{"compound": "monoclinic Sn₂SSe₃", "space_group": "P2/m", "method": "HSE06", "calculated widest gap near the Fermi level [eV]": 1.331, "calculated gap between filled and empty levels [eV]": 1.331}
{"compound": "monoclinic Mg₂ZnO₃", "space_group": "P2₁/m", "system": "neutral Zn vacancy, cell size N_atoms = 24", "method": "optB88-vdW", "calculated widest gap near the Fermi level [eV]": 3.549, "calculated gap between filled and empty levels [eV]": 0.000}